Computed values

Formula; Space group; System; Method; Result
GeSi3; Pmc21; (010) surface, 6.7 Å film, hydrogen-capped; HSE06@PBE; calculated energy band gap 1.74 eV
MoNiSi(110); F-43m; 5.9 Å thick film; PBE; electron work function 4.73 eV
TaNbAsP(010); Pc; 4.8 Å thick film; r2SCAN; "mean NN distance 2.518 Å; extent of the slab's atomic coordinates along the surface normal 4.098 Å; shortest interatomic contact 2.422 Å"
AlCu(10-10); R-3m; 4.8 Å thick film; revPBE; DOS near E_F (about ±0.2 eV) 0.462 states/eV per atom